{"compound": "ordered Si0.5Ge0.5", "space_group": "I-4m2", "method": "PET-MAD-S 1.6 (machine-learned potential)", "cell volume per atom [Å^3/atom]": 17}
{"compound": "Se (elemental selenium)", "space_group": "P3121", "system": "+2.4% shear strain between [0001] and [11-20]", "method": "PBE+D3(BJ)", "remark": "without LO-TO splitting", "highest optical phonon frequency at Γ [cm^-1]": 204, "observed": "unstrained Se (trigonal, P3121): highest zone-centre phonon 237 cm⁻¹ (A1 mode, Raman scattering)"}
{"compound": "ZrSi4GeN8", "space_group": "I-4", "system": "+0.8% biaxial strain in the (001) plane", "method": "PBE", "remark": "doubtful", "hole effective mass m_h* harmonically averaged over directions [mₑ]": 2.317}
{"compound": "YI3 (yttrium triiodide)", "system": "sheet", "method": "HSE06", "theoretical E_g [eV]": 4.2}
{"compound": "intermetallic RhPb2", "space_group": "I4/mcm", "method": "r2SCAN", "electronic density of states near the Fermi level (within about 0.2 eV) [states/eV per atom]": 0.474}
{"compound": "intermetallic LiZrNbAg", "space_group": "Pmm2", "method": "r2SCAN", "cell volume per atom [Å^3/atom]": 18}
{"compound": "AuAlH4 (gold aluminum hydride)", "space_group": "Cmmm", "method": "r2SCAN+rVV10", "cell volume per atom [Å^3/atom]": 11}
{"compound": "InS (indium(II) sulfide)", "space_group": "I4/mcm", "system": "+1.5% uniaxial strain along [110]", "method": "r2SCAN", "lattice parameter a [Å]": 7.910, "cell length c [Å]": 6.600, "density [g/cm^3]": 4.726, "mean nearest-neighbor separation [Å]": 2.696, "smallest first-neighbour distance of sulfur [Å]": 2.493, "longest S–neighbour distance in the first coordination sphere [Å]": 2.496, "observed": "unstrained InS (orthorhombic, Pnnm): density 5.2 g/cm³ (298 K)"}